DFT results

| crystal | case | theory | remark | result |
|---|---|---|---|---|
| ferroelectric o-phase (Pca21) Hf0.5Zr0.5O2 (001) layer between two grounded Al (110) contacts | monodomain ordered-alloy ferroelectric 8 cation layers thick, fcc Al constrained to its in-plane lattice, abrupt interfaces, polarization with respect to Fm-3m fluorite | r²SCAN+rVV10 | this method missed its lab check; the electrode is strained by up to 6.9%; an electrode reconstructed; includes any change in the interface's bonding | change in electron Schottky barrier height on polarization reversal (P away from minus toward the electrode) -0.30 eV; Φ_n(P away from electrode) − Φ_n(P toward electrode), scaled to a thick film -0.28 eV; effective screening length λ -0.023 Å |
| a shorted capacitor of tetragonal (P4mm) KNbO3 (001) between Co-ended CoAl(001) electrodes | 17 cation planes thick, ending in NbO2, CsCl-type CoAl strained to fit the film, abrupt single-domain model | LDA on r²SCAN+rVV10 geometries | the same calculation in r2SCAN+rVV10 missed its lab check; sensitive to the k-mesh; carriers spilled into the film in r2SCAN+rVV10, so barriers and fields reflect a pinned band edge, not the interface; includes any change in the interface's bonding | change in electron Schottky barrier height on polarization reversal (P away from minus toward the electrode) 0.69 eV |
| a shorted capacitor of wurtzite GaN (0001) between Ti(0001) electrodes | 8 cation planes thick, hcp Ti strained to fit the film, single domain | PBEsol on r²SCAN+rVV10 geometries | the same calculation in r2SCAN+rVV10 missed its lab check; an electrode reconstructed; an interface reacted; carriers spilled into the film in r2SCAN+rVV10, so barriers and fields reflect a pinned band edge, not the interface; includes any change in the interface's bonding | change in electron Schottky barrier height on polarization reversal (P away from minus toward the electrode) -1.17 eV |
| ferroelectric orthorhombic (Pca2_1) Hf0.5Zr0.5O2(001) sandwiched between VN(110) electrodes under short-circuit conditions | 8 cation planes thick, ordered alloy, rock-salt VN strained to fit the film, single domain, polarization counted from cubic fluorite | PBEsol on r²SCAN+rVV10 geometries | the same calculation in r2SCAN+rVV10 missed its lab check; the electrode is strained by up to 6.4%; an electrode reconstructed; an interface reacted; includes any change in the interface's bonding | change in electron Schottky barrier height on polarization reversal (P away from minus toward the electrode) 0.28 eV |